Task: estimate the r2SCAN result for the (110) face of Ti₄CaNa₃Si₈O₂₄ in P2, #3 (remark: may be polar).
Answer: surface energy σ 1.03 J m⁻²

Task: estimate the r²SCAN+U result for Cm₂MoO₆ in P2/c, #13.
Answer: K_0 138 GPa

Q: What does r2SCAN give for Ta₂ZrBeN₄ in P2/m, #10?
A: The net spin moment is 0.00 Bohr magnetons per atom.

Q: What does r²SCAN+rVV10 give for the (0001) face of Pt₂Ba₄Se in R3̄m, #166?
A: The surface energy σ is 0.35 J m⁻².

Task: estimate the RPBE result for the (001) face of In₂₄Ra₂₇RbOSe₁₉ in Cm, #8 (remark: relaxed again to a volume 8% larger than its try's).
Answer: E_ad of H using RPBE 0.40 eV

Q: What does r2SCAN give for a H interstitial (Hᵢ) in Pd₁₃MgCa₂Si₂ in P4mm, #99?
A: The binding energy for single-H insertion is 0.63 eV, the volume change on inserting one H atom is 1.9 Å3 and the change in total magnetization of the cell upon insertion of one H atom is 0.00 μB.

Q: What does r2SCAN give for the (112̄2) face of Pb₃AgSc₅ in P6₃/mcm, #193?
A: The WF is 3.80 eV.

Task: estimate the r2SCAN result for Zr3Sb in P42/n.
Answer: E_form -0.56 eV atom⁻¹

Task: estimate the r2SCAN result for Pd₄AsS₇ in P1, #1.
Answer: D_calc 5.35 g cm⁻³, formation energy ΔE_cp relative to the most competing phases 43 meV/atom, E_coh 3.65 eV atom⁻¹ and DOS at the Fermi level 0.20 per eV per atom

Q: What does r²SCAN+rVV10 give for the (011) surface of Mg2InAl3Te4Se4 in P2?
A: The surface energy σ is 0.54 J m⁻².

Q: What does r2SCAN give for Pt2PbSb in Pmmn?
A: The D_calc is 13.82 g cm⁻³, the formation energy ΔE_cp relative to the most competing phases is 0 meV/atom, the E_coh is 4.57 eV atom⁻¹ and the DOS at the Fermi level is 0.47 per eV per atom.

Q: What does a search for hops corrected in HSE06 (with a learned potential, which alone relaxed some or all structures) give for Co₄B₆O₁₃ in I4̄3m, #217 (ion: O, by: vacancy, directions: 1) (remark: here with no correction for the supercell's size)?
A: The activation energy for oxygen migration by the vacancy mechanism along the most favourable path, calculated with HSE06 is 0.84 eV.

Q: What does r2SCAN give for the (231) surface of FePt4 in I4/m?
A: The WF is 5.15 eV.

Q: What does r2SCAN give for CoPt8 in Immm?
A: The modulus of rigidity is 83 GPa and the elastic modulus (E) is 224 GPa.

Q: What does r²SCAN+rVV10 give for Ga₂In₄CuRh₅ in Pmmn, #59?
A: The net spin moment is 0.00 Bohr magnetons per atom.

Q: What does HSE06 give for WYN₃ in R3c, #161?
A: The calculated E_gap is 2.50 eV.